Computed values

When the (010) surface of Nb2WTiO8 (Cmmm) (6.9 Å film) is calculated with HSE06, the near-Fermi-level density of states (DOS, window half-width ≈ 0.2 eV) is 0.236 states/eV per atom.

We ran HISS on Ni₃PtCr (No. 12) and found that its near-Fermi-level density of states (DOS, window half-width ≈ 0.2 eV) is 0.637 states/eV per atom.

We ran LDA on the (001) facet of AlGaTi (No. 141) (slab thickness = 18.0 Å) and found that its near-Fermi-level density of states (DOS, window half-width ≈ 0.2 eV) is 0.442 states/eV per atom.

We ran r2SCAN on the (100) facet of RuY₂F₂ (No. 139) (slab thickness = 5.2 Å) and found that its near-Fermi-level density of states (DOS, window half-width ≈ 0.2 eV) is 0.817 states/eV per atom.